Calculated properties

Calculations on trigonal As2BaO8Zr in P-3m1 with DFT (PBEsol) yield a hole mass (harmonic mean over directions) of 1.962 m_e, a shear modulus (Hill average) of 34.24 GPa, a Young's modulus (Hill average) of 86.80 GPa, an elastic constant C11 of 139.6 GPa and an elastic constant C12 of 70.57 GPa.